Simulation summary

Crystal	System	Functional	Remark	Projectile's kinetic energy 0.6 fs into the simulation [eV]	Projectile's kinetic energy 4.5 fs into the simulation [eV]	Projectile's kinetic energy 8.5 fs into the simulation [eV]	Projectile's kinetic energy 13.8 fs into the simulation [eV]	Projectile's kinetic energy 21.3 fs into the simulation [eV]	Projectile's kinetic energy 29.9 fs into the simulation [eV]
non-crystalline SiO₂ with F, in reconstructed form	one impact of a neutral 25 eV F atom, projectile launched perpendicular to the surface, aimed to miss fluorine 1.4 Å deep by 0.56 Å and silicon 2.3 Å deep by 0.92 Å, 0 K substrate, depths taken from the highest host atom, negative above it	r2SCAN molecular dynamics	one trajectory, not a mean; a learned potential made the glass	25.02	25.05	23.96	9.11	6.22	3.91